Rb2Fe(SO4)F2 (P21/m) was studied in r²SCAN+U, where its calculated band gap equals 2.96 eV.

Within r²SCAN+rVV10, Li2MnSe2 (Ibam) is found to have a calculated band gap of 2.60 eV.

lithium scandium oxide (I41/amd) was studied in DD-r²SCANH, where its calculated band gap equals 6.95 eV.

Lu2AgNbO6 (R3) was studied in HSE06 hybrid DFT, where its calculated band gap equals 4.42 eV.